{"formula": "B13Nb14S", "sg": "C2", "xc": "r2SCAN meta-GGA", "density of states N(E) averaged over approximately E_F ± 0.4 eV [states/eV per atom]": 0.305}
{"formula": "AsRhTe(001)", "sg": "P213", "case": "12.3 Å film", "xc": "DFT-LDA", "ionisation energy [eV]": 5.01}
{"formula": "cesium hexafluoroaurate", "sg": "R-3m", "xc": "PET-MAD-S 1.6 (machine-learned potential)", "ΔH_f [eV per atom]": -1.72}
{"formula": "Hf5N4(101)", "sg": "I4/m", "case": "11.5 Å film", "xc": "HSE06 hybrid DFT", "E_vac − E_F [eV]": 3.19}
{"formula": "Mg3Au2Ag2", "sg": "R-3m", "xc": "HSE06 hybrid DFT", "remark": "doubtful: it includes the strain energy of another functional's geometry", "ΔH_f [eV per atom]": -0.39}
{"formula": "Sc2Pt5Ge", "sg": "Pbam", "case": "Au substituting for Pt (site 2 of 3), 5% Au", "xc": "HSE06 hybrid DFT", "density of states N(E) averaged over approximately E_F ± 0.4 eV [states/eV per atom]": 0.331}
{"formula": "magnesium polonide", "sg": "F-43m", "xc": "revTPSS", "volume [Å³ per atom]": 37.1}
{"formula": "gallium antimonide", "sg": "P42/mnm", "case": "neutral antisite Ga on the Sb sublattice, 32-atom cell, Ga-rich", "xc": "DFT (PBEsol)", "remark": "doubtful", "E_form [eV]": 0.87}
{"formula": "AgLaO(100)", "sg": "P4/nmm", "case": "10.0 Å film", "xc": "HISS+SOC", "electron affinity χ [eV]": 2.19}
{"formula": "CuGdO2", "case": "(11-20)-cut slab, about 7 Å thick (on the ordered crystal's own axes), with Co for the outermost Gd", "xc": "r2SCAN meta-GGA", "largest atomic spin magnetic moment [Bohr magnetons]": 6.925}
{"formula": "Ba2Se3S", "sg": "P1", "case": "neutral Ba vacancy (site 2 of 2), 36-atom cell, from the pure elements", "xc": "DFT (PBEsol)", "E_form [eV]": 6.09}
{"formula": "Ag5Cu(11-20)", "sg": "P-3m1", "case": "8.5 Å film", "xc": "HSE06 hybrid DFT", "remark": "doubtful", "density of states N(E) averaged over approximately E_F ± 0.2 eV [states/eV per atom]": 0.176}